Simulation summary

Within DFT (PBE), Na₂LiAg₂F₅ in No. 44 is found to have an electron effective mass of 0.52 electron masses.
Within DFT-LDA, IrNiSi₂ in No. 31 is found to have a density of states within about 0.2 eV of the Fermi level of 0.175 states/eV per atom.
Within DFT (PBEsol), TaVC in P3m1 is found to have a bulk modulus of 248 GPa.
Within DFT (PBE), a neutral missing Si atom (site 1 of 9) in Si₃C in No. 156 (36-atom supercell, C-rich conditions) is found to have a formation energy of 3.05 eV.
Within HSE06@PBE, the (100) surface of ZrO2 in P42/nmc (7.2 Å film) is found to have an electron affinity of 1.71 eV. When ZrO2 (phase not stated) is measured, the electron affinity is 2.4 eV.
A (110)-cut slab of mercury(II) sulfide (approx. thickness 10 Å, Te instead of the outermost S) was studied in HSE06@PBE, where its ionization energy equals 5.01 eV.
chalcopyrite copper thiogallate was studied in DFT (PBEsol), where its highest zone-centre vibration of the computed cell equals 355.2 cm⁻¹.
Within PBE+D3, LiBaGaP2 in I-4m2 is found to have an electron effective mass of 0.27 electron masses.